Calculated properties

Sc2ZrMg (Pmm2) by r2SCAN+SOC -> atomic volume 23.7 Å3/atom
Al6P5As (P-4m2) by PET-MAD-S 1.6 (machine-learned potential) -> atomic volume 20.9 Å3/atom
ordered Cd0.25Zn0.75S (R3m) by PBEsol -> atomic volume 20.5 Å3/atom
ThTeF2 (Pmmn), -2.4% uniaxial strain along [001] by HSE06 -> atomic volume 19.2 Å3/atom
Ga3PSb2 (P3m1), at 0.5 GPa by r2SCAN -> atomic volume 25.7 Å3/atom
CuLuSe2 (P3m1) by HSE06 -> atomic volume 28.1 Å3/atom
ordered Cd0.2Hg0.8S0.8Se0.2 (R3m) by PBEsol -> atomic volume 25.9 Å3/atom
ordered AlTlS0.5Se1.5 (P3m1) by optPBE-vdW -> atomic volume 23.9 Å3/atom